Q: What does LAK on r2SCAN geometries give for hexagonal ZnO (P63mc) in which Ti substitutes for 1.39% of the Zn (dopant concentration 5.9×10²⁰ cm⁻³) (periodically doped with neutral impurities, r2SCAN cell parameters from before doping, excluding SOC) (remark: the same calculation in HSE06 missed its lab check)?
A: The shift of the absorption onset to higher energy on filling the rigid bands of the undoped host with as many electrons is 1.319 eV, the electron effective mass from the plasma frequency (undoped host, rigid bands, same n) is 0.469 m_e and the unscreened Drude plasma frequency of the pure host with equivalent rigid-band electron doping is 1.86 eV.

Q: What does r2SCAN give for ZnSe:I (F-43m, N_I = 3.4×10²⁰ cm⁻³, 1.56% of Se sites) (periodically doped with neutral impurities, r2SCAN cell parameters from before doping, excluding SOC) (remark: the same calculation in HSE06 missed its lab check)?
A: The shift of the absorption onset to higher energy on filling the rigid bands of the undoped host with as many electrons is 0.953 eV, the electron effective mass from the plasma frequency (undoped host, rigid bands, same n) is 0.300 m_e and the unscreened Drude plasma frequency of the pure host with equivalent rigid-band electron doping is 1.26 eV.

Q: What does TASK on r2SCAN geometries give for Ge-doped Zn2SnO4 (P4122) with 3.12% of the Zn sites substituted (7.7×10²⁰ cm⁻³) (r2SCAN cell dimensions of the dopant-free crystal, periodic neutral dopants on 6-coordinate sites with O ligands, local point group 2, spin-orbit effects excluded) (remark: the same calculation in HSE06 missed its lab check; another form is close in energy, and other methods may prefer it)?
A: The shift of the absorption onset to higher energy on filling the rigid bands of the undoped host with as many electrons is 1.284 eV, the electron effective mass from the plasma frequency (undoped host, rigid bands, same n) is 0.487 m_e and the unscreened Drude plasma frequency of the pure host with equivalent rigid-band electron doping is 2.09 eV.

Q: What does LAK on r2SCAN geometries give for GaSb:Ge (F-43m, [Ge] = 1.1×10²¹ cm⁻³, 6.25% of the Ga sublattice) (periodic doping, neutral charge state, lattice vectors held at pristine r2SCAN+rVV10 values, SOC off) (remark: the same calculation in HSE06 missed its lab check; the sampled k-points may miss some valleys)?
A: The blue shift of the absorption edge of the undoped host at the same electron concentration in jellium is 0.605 eV, the optical effective mass for the same electron doping modelled by a uniform neutralising background instead of dopants is 0.211 m_e and the unscreened ħω_p (undoped host, same electron count, jellium background) is 2.68 eV.

Task: estimate the LAK on r2SCAN geometries result for ZnO (P63mc) with P on 2.78% of the Zn sites (1.2×10²¹ cm⁻³) (periodic array of neutral dopants, at the undoped r2SCAN lattice, site symmetry m, no spin-orbit coupling) (remark: the same calculation in HSE06 missed its lab check; another form is close in energy, and other methods may prefer it).
Answer: shift of the absorption onset to higher energy on filling the rigid bands of the undoped host with as many electrons 1.319 eV, electron effective mass from the plasma frequency (undoped host, rigid bands, same n) 0.469 m_e and unscreened Drude plasma frequency of the pure host with equivalent rigid-band electron doping 1.86 eV

Q: What does LAK on r2SCAN geometries give for InGaZnO4 (R3m) doped with zirconium to 4.9×10²⁰ atoms/cm³ (4% of the zinc sites) (layered Ga/Zn ordering, periodically repeated neutral impurities, r2SCAN lattice of the pure host crystal, spin-orbit coupling not included) (remark: the same calculation in HSE06 missed its lab check)?
A: The shift of the absorption onset to higher energy on filling the rigid bands of the undoped host with as many electrons is 1.119 eV, the electron effective mass from the plasma frequency (undoped host, rigid bands, same n) is 0.417 m_e and the unscreened Drude plasma frequency of the pure host with equivalent rigid-band electron doping is 1.80 eV.

Q: What does LAK on r2SCAN geometries give for Ga-site-doped GaN (P63mc, [Hf]/([Hf]+[Ga]) = 6.25%, N_Hf = 2.7×10²¹ cm⁻³) (periodically doped with neutral impurities, r2SCAN cell parameters from before doping, excluding SOC) (remark: the same calculation in HSE06 missed its lab check)?
A: The shift of the absorption onset to higher energy on filling the rigid bands of the undoped host with as many electrons is 2.174 eV, the electron effective mass from the plasma frequency (undoped host, rigid bands, same n) is 0.626 m_e and the unscreened Drude plasma frequency of the pure host with equivalent rigid-band electron doping is 2.46 eV.

Q: What does LAK on r2SCAN geometries give for hexagonal InN (P63mc) in which Sn substitutes for 2.78% of the In (dopant concentration 8.9×10²⁰ cm⁻³) (periodically doped with neutral impurities, r2SCAN cell parameters from before doping, excluding SOC) (remark: the same calculation in HSE06 missed its lab check)?
A: The shift of the absorption onset to higher energy on filling the rigid bands of the undoped host with as many electrons is 1.673 eV, the electron effective mass from the plasma frequency (undoped host, rigid bands, same n) is 0.413 m_e and the unscreened Drude plasma frequency of the pure host with equivalent rigid-band electron doping is 1.72 eV.

Task: estimate the TASK on r2SCAN+rVV10 geometries result for Br_Se-substituted γ-InSe (R3m) at an Br fraction of 2% on the Se site, 3.4×10²⁰ cm⁻³ (bulk layered host, neutral dopant superlattice, site next to 3 In on the +z side of its layer, pristine r2SCAN+rVV10 lattice constants, dopant site symmetry 3m, without spin-orbit coupling) (remark: the same calculation in HSE06 missed its lab check; another form is close in energy, and other methods may prefer it).
Answer: shift of the absorption onset to higher energy on filling the rigid bands of the undoped host with as many electrons 0.752 eV, electron effective mass from the plasma frequency (undoped host, rigid bands, same n) 0.362 m_e and unscreened Drude plasma frequency of the pure host with equivalent rigid-band electron doping 1.14 eV

Q: What does HSE06 on r2SCAN geometries give for N-site-doped InN (P63mc, [S]/([S]+[N]) = 6.25%, N_S = 2.0×10²¹ cm⁻³) (periodically doped with neutral impurities, r2SCAN cell parameters from before doping, excluding SOC) (remark: this method missed its lab check)?
A: The shift of the absorption onset to higher energy on filling the rigid bands of the undoped host with as many electrons is 2.386 eV, the electron effective mass from the plasma frequency (undoped host, rigid bands, same n) is 0.522 m_e and the unscreened Drude plasma frequency of the pure host with equivalent rigid-band electron doping is 2.30 eV.

Task: estimate the r2SCAN result for InSb:Ge (F-43m, N_Ge = 2.3×10²⁰ cm⁻³, 1.56% of Sb sites) (periodic doping, neutral charge state, lattice vectors held at pristine r2SCAN+rVV10 values, SOC off) (remark: the same calculation in HSE06 missed its lab check).
Answer: doping-induced increase in optical bandgap 0.236 eV, hole conductivity effective mass 0.367 m_e and ω_p (unscreened) 0.920 eV

Q: What does TASK on r2SCAN geometries give for InGaZnO4 (R3m) doped with tantalum to 4.9×10²⁰ atoms/cm³ (4% of the gallium sites) (layered Ga/Zn ordering, periodically repeated neutral impurities, r2SCAN lattice of the pure host crystal, spin-orbit coupling not included) (remark: the same calculation in HSE06 missed its lab check)?
A: The shift of the absorption onset to higher energy on filling the rigid bands of the undoped host with as many electrons is 1.058 eV, the electron effective mass from the plasma frequency (undoped host, rigid bands, same n) is 0.424 m_e and the unscreened Drude plasma frequency of the pure host with equivalent rigid-band electron doping is 1.79 eV.